DFT results

| formula | symmetry | functional | remark | mixing enthalpy with respect to P6422 SiO2 and P6422 GeO2 [meV/atom] |
|---|---|---|---|---|
| Si2GeO6 | C222 | SevenNet-l3i5 (machine-learned potential) | doubtful: the cell and its end members may not have kept one structure | 4.504 |